formula	space group	theory	r2SCAN resistivity of a square wire of width 8 nm at room temperature [micro-ohm cm]
Ti2NbB4	Pmm2	r²SCAN	27.0
Hf2O	P-3m1, No. 164	r²SCAN	25.5
TiVB2P	P3m1, No. 156	r²SCAN	69.7
LaGa2Al2	I4/mmm, No. 139	r²SCAN	27.9
ScNbC2	R-3m, No. 166	r²SCAN	59.7
Na2Li2PdH4	I4/mmm, No. 139	r²SCAN	48.4
La2MgSi2Te2	P-3m1, No. 164	r²SCAN	42.2
Li3PdPt2	P-3m1	r²SCAN	8.0
NiCuSn2	P6_3/mmc, No. 194	r²SCAN	19.2
ScSiH	Cmcm, No. 63	r²SCAN	33.9
CaZr3As4	Pm-3m, No. 221	r²SCAN	48.6
LaPdSn	P-62m	r²SCAN	41.5